DFT results

Within r2SCAN, the (110) surface of Y5CuTe4 [I4/m] (6.7 Å film) is found to have a specific surface energy of 0.59 J m⁻².